Calculated properties

At the B3LYP level, 9R-BaRuO3 (space group R-3m) shows a Ru spin moment of 1.02 μ_B.